Computed values

formula; symmetry; case; theory; remark; top optical phonon [cm⁻¹]
WGe2; I4/mmm; at 1.5 GPa; PET-MAD-S 1.6 (machine-learned potential); without LO-TO splitting; 268
Al2NiRu; P4/mmm; +1.6% uniaxial strain along [001]; PBE; without LO-TO splitting; 356
InGaSe2; -; sheet; PET-OMAD-S+D3(BJ) (machine-learned potential); without LO-TO splitting; 270
Al2Au2Th; P4/nmm; +1.5% biaxial strain in the (110) plane, other dimensions held; PBEsol; without LO-TO splitting; 327
GeSiC2; P-4m2; -1.5% biaxial strain in the (001) plane; PBE; without LO-TO splitting; 786
TiSi2O6; C2; +1.5% biaxial strain in the (001) plane, other dimensions held; PBE; without LO-TO splitting; 1095
Fe2OS; R3m; -; PET-OMat-S (machine-learned potential); "doubtful: it relaxed to a cell whose proportions differ from the given one's by over 8%; without LO-TO splitting"; 343
PbSi2Ge3; I-4m2; on the lattice of SnSi2Ge3; PBEsol; without LO-TO splitting; 385